Computed values

Compound & Case & Functional & Remark & Result \\
\hline
shorted MFM capacitor with a Pca21 HfO2(001) ferroelectric layer and SrVO3(001) electrodes (SrO termination) & 8 cation planes thick, cubic perovskite SrVO3 strained to fit the film, abrupt single-domain model, polarization counted from cubic fluorite & r2SCAN+rVV10 & the same calculation in HSE06 missed its lab check; the electrode is strained by up to 7.2%; sensitive to spin & electron barrier (interface that the polarization points away from) 2.04 eV; electron barrier (interface that the polarization points toward) 2.55 eV; hole barrier (interface that the polarization points away from) 2.99 eV; hole barrier (interface that the polarization points toward) 2.48 eV \\
short-circuited W(110)/ZrO2(100)/W(110) capacitor with a tetragonal (P42/nmc) film & 8 cation planes thick, clamped to the polar phase's lattice, pseudocubic indices, fourfold axis in the plane along the polar phase's long axis, bcc W strained to fit the film, abrupt single-domain model & TASK on r2SCAN+rVV10 geometries & the same calculation in HSE06 missed its lab check & electron barrier (mean of both interfaces) 1.14 eV; hole barrier (mean of both interfaces) 4.21 eV \\
(0001)-oriented wurtzite Zn0.67Mg0.33O between short-circuited niobium-terminated NbN(111) electrodes & film thickness 8 cation layers, ordered zigzag chains of the minor cation, B1-NbN constrained to the film's in-plane lattice, one domain & RPBE on r2SCAN+rVV10 geometries & the same calculation in HSE06 missed its lab check; an interface reacted; carriers spilled into the film in r2SCAN+rVV10, so barriers and fields reflect a pinned band edge, not the interface & electron barrier (interface that the polarization points away from) -0.12 eV; electron barrier (interface that the polarization points toward) -0.80 eV; hole barrier (interface that the polarization points away from) 1.98 eV; hole barrier (interface that the polarization points toward) 2.65 eV \\
a shorted capacitor of wurtzite Zn0.67Mg0.33O (0001) between Ti-ended TiN(111) electrodes & 8 cation planes thick, ordered alloy with zigzag chains of the rarer cation, rock-salt TiN strained to fit the film, single domain & r2SCAN+rVV10 & the same calculation in HSE06 missed its lab check; the electrode is strained by up to 6.1%; an interface reacted; carriers spilled into the film in r2SCAN+rVV10, so barriers and fields reflect a pinned band edge, not the interface & electron barrier (interface that the polarization points away from) -1.21 eV; electron barrier (interface that the polarization points toward) 0.40 eV; hole barrier (interface that the polarization points away from) 3.33 eV; hole barrier (interface that the polarization points toward) 1.72 eV \\